First-principles data

Calculations on an O atom (bonded to 1 In, 1 Ga and 1 Zn; 2.87 Å from the defect) at interstitial H (charge -1; as H on metal; nearest metals Ga at 1.6 Å, Ga at 1.8 Å, Ga at 2.6 Å, Zn at 2.7 Å and Zn at 3.4 Å) in a-InGaZnO4 at a low density of 5.24 g/cm³ with DFT (r2SCAN) (remark: not checked against measurements; a learned potential made the glass; usually not the lowest form at this charge; without the cell's charged background, about 0.2 eV higher per unit of positive charge; with the core hole its sign may differ) yield an initial-state O 1s binding-energy shift (relative to its element's mean in the defect-free film) of -0.36 eV and an initial-state O 1s binding-energy shift (relative to the same atom without the defect) of 0.05 eV.